{"formula": "La3BiO", "sg": "R-3m", "case": "O-site S, substituted fraction x = 1/9", "xc": "DFT-HSE06", "substitution energy E_sub [eV]": 2.1}
{"formula": "Nb5Al", "sg": "C2/m", "case": "Al-site Ga, substituted fraction x = 1/4", "xc": "DFT-HSE06", "substitution energy E_sub [eV]": -0.1}
{"formula": "Mg5ZnO6", "sg": "R32", "case": "O-site P (site 1 of 3), substituted fraction x = 1/24", "xc": "r²SCAN-L", "remark": "doubtful: it includes the strain energy of another functional's geometry", "substitution energy E_sub [eV]": 8.5}
{"formula": "Ti2Ru3Ga", "sg": "P-3m1", "case": "Ga-site Ge, substituted fraction x = 1/6", "xc": "TM", "remark": "doubtful: it includes the strain energy of another functional's geometry", "substitution energy E_sub [eV]": -0.4}